Calculated properties

DFT-r2SCAN predicts that monoclinic Ag2S3SnTeZn (space group #8) (Cm order with 67% unlike pairs) has a ρ_calc of 5.190 g cm⁻³, a mean NN distance of 2.456 angstrom, an a of 20.55 angstrom, a unit-cell edge length b of 7.870 angstrom, a c of 7.415 angstrom and an angle between the a and c axes of the conventional cell of 93.61 degrees.
As measured, AgCs2F6K (Fm-3m) has a = 9.175 Å (cubic). DFT-PBEsol gives double perovskite AgCs2F6K a ρ_calc of 4.535 g cm⁻³, a mean NN distance of 2.360 angstrom, an a of 9.172 angstrom and an average K-site bond length (6 nearest neighbors) of 2.499 angstrom.
TASK gives FeSi-type GeRu (+0.75% uniaxial strain along [001]) a photon energy at which the absorption coefficient reaches 10 μm⁻¹ of 0.404 eV, a spectral reflectance at 589 nm of 49.91 %, a n at 589 nm of 4.905, an extinction coefficient κ (λ = 589 nm) of 2.074, a n at 193 nm of 2.659 and an extinction coefficient κ (λ = 193 nm) of 2.553.
BEEF-vdW predicts that tetragonal Al2GeSe (space group #122) (at 4 GPa) has a volume per atom of 23.1 Å³ per atom.
optB88-vdW gives orthorhombic S4VW (space group #35) an average DOS within approximately ±0.2 eV of the Fermi level of 0.518 states/eV per atom.
HSE06+D3(BJ) gives rhombohedral HfTe6VZr (space group #146) a largest local magnetic moment (spin contribution) of 1.928 μB.
DFT-PBEsol gives hexagonal FeIr3 (space group #194) (remark: not the ground state) an average DOS within approximately ±0.2 eV of the Fermi level of 1.230 states/eV per atom, a degree of spin polarisation around EF of 43.11 % and a largest local magnetic moment (spin contribution) of 2.335 μB.
DFT-r2SCAN predicts that rhombohedral LaMg2O6Ta (space group #148) has a volume per atom of 12.8 Å³ per atom.
In the lab, GaN (F-43m) shows a band gap of 3.3 eV (cubic). mTASK gives zinc-blende gallium nitride a calculated minimum direct band gap of 2.636 eV.
DFT-PBEsol gives ZrNiGe4 (space group P4/mmm) (-2% biaxial strain in the (001) plane) a volume per atom of 17.0 Å³ per atom.
SevenNet-l3i5 (machine-learned potential) gives Hf2PdC (space group Cmcm) a lowest optical phonon frequency at Γ (imaginary shown as negative) of 31.16 1/cm.
DFT-PBEsol gives cubic Laves phase yttrium dialuminide a volume per atom of 19.8 Å³ per atom.
Measurements on unstrained SiO2 (quartz, P3121) find a refractive index of 1.55 (rounded). Measurements on unstrained SiO2 (α-quartz, P3121) find an exciton binding energy of 0.6 eV (single crystal, approximate, absorption edge minus first exciton peak). HSE06+BSE gives hexagonal silica (space group #182) (-2.4% uniaxial strain along [0001], other dimensions held) a binding energy of the lowest Q = 0 exciton of 1.301 eV and a BSE refractive index at 589 nm of 1.507.
PET-OMat-S (machine-learned potential) predicts that rhombohedral AlGaPtSc4Zn (space group #160) has a shear modulus (VRH average) of 29.46 GPa, a Young's modulus (Voigt–Reuss–Hill average) of 79.28 GPa, a single-crystal elastic constant C11 of 140.3 GPa, a single-crystal elastic constant C12 of 78.01 GPa, a single-crystal elastic constant C13 of 44.65 GPa and a single-crystal elastic constant C33 of 156.3 GPa.
rev-vdW-DF2 gives B4N2PAs (space group Pmm2) a volume per atom of 12.7 Å³ per atom.
vdW-DF-C09 gives CoNi2Ge (space group P4/mmm) a magnetic moment of 0.22 μB/atom.
SevenNet-l3i5 (machine-learned potential) predicts that tetragonal Co2MnPdPt2 (space group #99) has a bulk elastic modulus of 216 GPa.
DFT-PBEsol predicts that monoclinic Cs2KMg2Te4Tl (space group #8) (+4.5% shear strain between [100] and [010]) has a calculated band gap Eg of 1.67 eV.
DFT-r2SCAN gives orthorhombic Co3MnNi3Ru (space group #38) (remark: doubtful: it includes the strain energy of another functional's geometry) an E_f of 0.02 eV atom⁻¹.
DFT-PBEsol gives wolframite-type gallium tantalate (space group #13) (-2% biaxial strain in the (010) plane) (remark: doubtful) a reciprocal of the direction-averaged inverse hole effective mass of 1.250 m_0.
TASK predicts that trigonal Al2OTi6 (space group #164) (at 9 GPa) has a spectral reflectance at 589 nm of 54.18 %, a n at 589 nm of 3.242, an extinction coefficient κ (λ = 589 nm) of 3.210, a n at 193 nm of 1.475 and an extinction coefficient κ (λ = 193 nm) of 2.033.
PET-OMat-S (machine-learned potential) predicts that Cs3K2AuBi2 (space group R-3m) has an E_f of -0.43 eV atom⁻¹.
DFT-HSE06 gives KV2S2O (space group P4/mmm) an average DOS within approximately ±0.4 eV of the Fermi level of 0.146 states/eV per atom and a largest local magnetic moment (spin contribution) of 1.829 μB.
DFT-HSE06 predicts that trigonal MnPdPtTe6 (space group #149) (remark: doubtful: it includes the strain energy of another functional's geometry) has an E_f of -0.37 eV atom⁻¹.